Q: What does r²SCAN give for the In-Rh pair (In on Ag's site and Rh on Ag's site) in Ag (Fm-3m) (108-site supercell, 2.74 Å apart, on lattice sites 2.90 Å apart, sharing 4 host neighbours)?
A: The shortest rhodium-silver distance is 2.87 angstrom and the offset Δr(Rh) from the lattice site is 0.04 angstrom.